First-principles data

Free holes in Mg2BN2Br (space group C2/c) was studied in r2SCAN + spin-orbit coupling, where its S (900 K, doping 1e+18 cm⁻³) equals 789 uV/K, its S (900 K, doping 1e+19 cm⁻³) equals 590 uV/K, its S (900 K, doping 1e+20 cm⁻³) equals 392 uV/K and its S (900 K, doping 1e+21 cm⁻³) equals 198 uV/K.
BaGa2Se4 (space group I422) was studied in r2SCAN+rVV10, where its mean Ba on-site force constant equals 60 N/m, its mean Ga on-site force constant equals 161 N/m and its mean Se on-site force constant equals 114 N/m.